chlorine-passivated Si$_{0.5}$Ge$_{0.5}$(100)-2×1 surface (one Cl on each dimer atom), Si atom (in SiH3; bonded to 3 H, and to Ge of the surface) of reacted Si2H6 (split into ClH3Si (with Cl from the slab, with no bond to the surface) and SiH3 (on Ge)), surface coverage 0.82 nm⁻²
functional: PBEsol ΔSCF on r2SCAN+rVV10 geometries
remark: its lab check passed, but had no case like this; one random arrangement of the alloy; other products may be lower
BE(Si 2p3/2) relative to E$_{vac}$ of the surface prior to adsorption (single-line experimental calibration): 105.48 eV
E$_B$(Si 2p3/2) − E$_B$(substrate Si 2p3/2): 0.11 eV

hydroxylated wurtzite ZnO(10$\bar{1}$0) bearing terminal OH, bridging OH and H$_2$O at 3.0, 3.0 and 3.0 per nm² respectively, Si atom (in C4H13N2Si; bonded to H and 2 N, and to O of the surface) of the adsorbed product of the step O-H* + SiH(NMe2)3 → O-SiH(NMe2)2* + HNMe2, surface coverage 0.75 nm⁻²
functional: PBEsol ΔSCF on r2SCAN+rVV10 geometries
remark: its lab check passed, but had no case like this; the product may have lower forms
BE(Si 2p3/2) relative to E$_{vac}$ of the surface prior to adsorption (single-line experimental calibration): 105.56 eV